DFT results

Ag7Sn (space group Fm-3m), +0.5% biaxial strain in the (111) plane by hybrid DFT (HSE06) -> lowest optical phonon at the zone centre (negative if imaginary) 62.94 cm⁻¹
Sc6AsPS4 (space group #12) by DFT-PBEsol (remark: without LO-TO splitting) -> top optical phonon 343 cm-1
h-BN (space group P63/mmc), +2.4% biaxial strain in the (0001) plane by rev-vdW-DF2 -> lowest optical phonon at the zone centre (negative if imaginary) 54.81 cm⁻¹, mean lattice thermal conductivity at 300 K 523.9 W/(m K), lattice thermal conductivity across the c axis at 300 K 780.5 W/(m K), mean lattice thermal conductivity at 300 K with a single isotope of each element 612.2 W/(m K); vs lab value: unstrained BN (hexagonal, P63/mmc): thermal conductivity 25.1 W/(m K) (ceramic, hot-pressed, density 2.0 g/cm3), thermal conductivity 400 W/(m K) (in the basal plane, 298 K, bulk, approximate)
fluorite-type PtSn2 (space group Fm-3m), +1.2% biaxial strain in the (110) plane by optB88-vdW -> density of states within about 0.2 eV of the Fermi level 0.401 states/eV per atom, mean Fermi velocity 8.553 10⁵ m/s, energy relative to the unstrained cell 2.348 meV/atom, mean in-plane stress, positive in tension 1.167 GPa